Within PBEsol on r2SCAN+rVV10 geometries, perovskite SrTiO3 with 1 Zn for Ti and 2 Nb for Ti in 8 formula units (lowest arrangement found, stress-free, space group P1, pseudocubic axes a ≤ b ≤ c) (remark: not checked against measurements; functionals give different space groups) is found to have an average Born effective charge of Nb along the a axis of 7.20 e, a bb component of the Born effective charge tensor averaged over Nb sites of 7.20 e, a ⟨Z*cc⟩ of Nb of 7.98 e, an average Born effective charge of Ti along the a axis of 7.00 e, a bb component of the Born effective charge tensor averaged over Ti sites of 7.00 e and a ⟨Z*cc⟩ of Ti of 6.39 e.